Computed values

Crystal, Space group, System, Method, Remark, Result
rhombohedral InCrO2, "R-3m, #166", "Cr-site Mg, 1/7 substitution", HSE06, -, calculated gap between filled and empty levels 0.000 eV; net spin moment of the cell 17 μB; largest spin moment on one atom 2.872 μB
tetragonal K2MnI5, "I4mm, #107", -, r2SCAN, doubtful, hole mass (harmonic mean over directions) 0.934 m_e